Computed values

With SCAN+rVV10, we obtain for AgH4WNS4 (I-4) a theoretical band gap Eg of 1.82 eV.

With LDA, we obtain for LiAgAt2 (P3m1) a theoretical band gap Eg of 1.13 eV.

Calculations on IrAlCu2 (P4mm) with LDA yield a theoretical band gap Eg of 0.00 eV.

With HSE12, we obtain for V4Ge3Sn (R3m) a theoretical band gap Eg of 0.00 eV.

Calculations on SiH3I (Pmn21) with HSE06+D3 yield a theoretical band gap Eg of 4.81 eV.

With HSE, we obtain for CaMo2O4 (I41/amd) a theoretical band gap Eg of 2.33 eV.

Calculations on Mg2EuAs2 (P-3m1) (-1.5% biaxial strain in the (0001) plane, other dimensions held) with HSE (remark: doubtful) yield a theoretical band gap Eg of 1.05 eV.

Calculations on BaGaAlSe4 (P4/nbm) (-1.5% biaxial strain parallel to (001)) with r2SCANh yield a theoretical band gap Eg of 2.84 eV.

With HSE12, we obtain for Sr2KTl3O4 (Cm) a theoretical band gap Eg of 2.51 eV.

Calculations on K4Au4SeS3 (Pm) with GW (G0W0 from HSE06) yield a theoretical band gap Eg of 3.65 eV.

Calculations on Ba2Zn4Bi3P (C222) with r2SCAN+SOC yield a theoretical band gap Eg of 0.00 eV.

Calculations on TaSe2 (R-3m) (+2.25% shear deformation between [1-100] and [11-20]) with HSEsol+SOC yield a theoretical band gap Eg of 0.00 eV. In experiments on unstrained TaSe2 (2H, P63/mmc), the band gap is 0 eV (a metal, no gap).

With HSE06+D3(BJ), we obtain for Ag2TeI6 (R-3) a theoretical band gap Eg of 2.12 eV.

With optB88-vdW, we obtain for Sc2SeS (R3m) a theoretical band gap Eg of 0.00 eV.

Calculations on HfZrIn (P4/nmm) (-3.6% biaxial strain in the (110) plane, other dimensions held) with GGA-PBEsol yield a theoretical band gap Eg of 0.00 eV.

Calculations on chalcopyrite ZnSnSb2 (-0.75% biaxial strain parallel to (110)) with optB88-vdW yield a theoretical band gap Eg of 0.00 eV. Measurements on unstrained ZnSnSb2 (chalcopyrite, I-42d) find a band gap of 0.4 eV (298 K).